Simulation summary

## Pd5InP [P4/mmm]
r²SCAN results
phonon-limited resistivity at 300 K along the best direction: 9.47 μΩ cm
ratio of the highest to the lowest resistivity by direction: 1.59
phonon-limited resistivity at 77 K by Ziman's formula in r2SCAN: 2.14 μΩ cm
rise of the phonon-limited resistivity with temperature at 300 K in r2SCAN: 0.362 % per K
Drude lifetime of the electrons at 300 K in r2SCAN: 33.2 fs
plasma energy in r2SCAN: 3.42 eV

## BiBa3O [Pm-3m]
GGA-PBEsol results
phonon-limited resistivity at 300 K along the best direction: 38.11 μΩ cm
ratio of the highest to the lowest resistivity by direction: 1.00
resistivity at 300 K of a square wire 8 nm wide: 57.9 μΩ cm

## RhBe2 [I4/mmm]
GGA-PBEsol results
phonon-limited resistivity at 300 K along the best direction: 8.49 μΩ cm
ratio of the highest to the lowest resistivity by direction: 1.22
phonon-limited resistivity at 77 K by Ziman's formula: 1.02 μΩ cm
rise of the phonon-limited resistivity with temperature at 300 K: 0.43 % per K
Drude lifetime of the electrons at 300 K: 13.3 fs
plasma energy in PBEsol: 6.17 eV

## Nb4C3 [Pm-3m]
GGA-PBEsol results
phonon-limited resistivity at 300 K along the best direction: 64.13 μΩ cm
ratio of the highest to the lowest resistivity by direction: 1.00
phonon-limited resistivity at 77 K by Ziman's formula: 11.24 μΩ cm
rise of the phonon-limited resistivity with temperature at 300 K: 0.38 % per K
Drude lifetime of the electrons at 300 K: 4.3 fs
plasma energy in PBEsol: 4.22 eV